Computed values

Calculations on tetragonal P1 Pt5 Ti1 (P4/mmm, #123) (+2% (001) biaxial strain) with r²SCAN yield an out-of-plane strain ε_⊥ for the (001) orientation of -2.176 %.
Calculations on tetragonal Co4 Pd1 Sc5 (P4/mmm, #123) (-3% (001) biaxial strain) with r²SCAN yield an out-of-plane strain ε_⊥ for the (001) orientation of 2.478 %.
With r²SCAN, we obtain for tetragonal C1 Ge1 Si1 (I-4m2, #119) (+1.5% (001) biaxial strain) an out-of-plane strain ε_⊥ for the (001) orientation of -1.018 %.
With r²SCAN, we obtain for Y3ZnGa2 (I4/mmm) (+1.5% biaxial strain in the (001) plane) an out-of-plane strain ε_⊥ for the (001) orientation of -1.544 %.
With r²SCAN, we obtain for tetragonal Al5 Co1 Ni3 Pt1 (I4mm, #107) (-3% (001) biaxial strain) an out-of-plane strain ε_⊥ for the (001) orientation of 4.877 %.
Calculations on tetragonal Sb4 Sc2 Zn1 (P-4m2, #115) (+0.8% (001) biaxial strain) with r²SCAN yield an out-of-plane strain ε_⊥ for the (001) orientation of -1.103 %.
With r²SCAN, we obtain for tetragonal Ag2 La1 O4 (I41/a, #88) (-0.75% (001) biaxial strain) an out-of-plane strain ε_⊥ for the (001) orientation of 0.586 %.
Calculations on BaCuPS4 (I-4) (+3% biaxial strain in the (001) plane) with HSE06 yield an out-of-plane strain ε_⊥ for the (001) orientation of -5.627 %.
With PBEsol, we obtain for tetragonal Fe1 Pt3 (I4/mmm, #139) (-1.5% (001) biaxial strain) an out-of-plane strain ε_⊥ for the (001) orientation of 1.838 %.
With HSE06, we obtain for tetragonal Hf1 N8 Si5 (I-4, #82) (+3% (001) biaxial strain) an out-of-plane strain ε_⊥ for the (001) orientation of -3.998 %.
Calculations on ScMn2Al5 (I4/mmm) (+0.8% biaxial strain in the (001) plane) with r²SCAN yield an out-of-plane strain ε_⊥ for the (001) orientation of -0.417 %.
With r²SCAN, we obtain for CoPt3Al12 (P4/mmm) (-0.75% biaxial strain in the (001) plane) an out-of-plane strain ε_⊥ for the (001) orientation of 0.516 %.
Calculations on tetragonal Be1 Cd4 S5 (I-4, #82) (+1.5% (001) biaxial strain) with HSE06 yield an out-of-plane strain ε_⊥ for the (001) orientation of -1.928 %.
Calculations on Fe7Al (I4/mmm) (+3.6% biaxial strain in the (001) plane) with PBEsol yield an out-of-plane strain ε_⊥ for the (001) orientation of -3.656 %.
Calculations on tetragonal Au1 Ca1 Ga6 (P4/mmm, #123) (-1.5% (001) biaxial strain) with r²SCAN yield an out-of-plane strain ε_⊥ for the (001) orientation of 2.514 %.
With r²SCAN, we obtain for tetragonal Cu1 P4 Pd3 Sr2 (P-4m2, #115) (+3% (001) biaxial strain) an out-of-plane strain ε_⊥ for the (001) orientation of -2.928 %.
With r²SCAN, we obtain for tetragonal Ag2 Bi2 O4 Se2 Zr1 (I4/mmm, #139) (+1.5% (001) biaxial strain) an out-of-plane strain ε_⊥ for the (001) orientation of -1.169 %.
With r²SCAN, we obtain for tetragonal ordered AgAl0.5Ga0.5Se2 (I-4, #82) (-1.6% (001) biaxial strain) an out-of-plane strain ε_⊥ for the (001) orientation of 2.337 %.
With PBEsol, we obtain for tetragonal Co11 Ni1 Ru2 Zn2 (I4/mmm, #139) (-2% (001) biaxial strain) an out-of-plane strain ε_⊥ for the (001) orientation of 2.488 %.
Calculations on tetragonal ordered Cd0.8Zn0.2S (I-4m2, #119) (-2.4% (001) biaxial strain) with r²SCAN yield an out-of-plane strain ε_⊥ for the (001) orientation of 3.292 %.
With r²SCAN, we obtain for tetragonal Rh1 Ti1 (P4/mmm, #123) (+2% (001) biaxial strain) an out-of-plane strain ε_⊥ for the (001) orientation of -2.960 %.
Calculations on tetragonal Co4 Ga1 Ni3 (I4/mmm, #139) (-1% (001) biaxial strain) with PBEsol yield an out-of-plane strain ε_⊥ for the (001) orientation of 1.196 %.
Calculations on tetragonal Co2 Ga3 Ni1 (P4/mmm, #123) (-1.5% (001) biaxial strain) with r²SCAN yield an out-of-plane strain ε_⊥ for the (001) orientation of 2.622 %.
Calculations on tetragonal Ba1 Nb5 O8 (P4/m, #83) (+1.5% (001) biaxial strain) with r²SCAN yield an out-of-plane strain ε_⊥ for the (001) orientation of -0.423 %.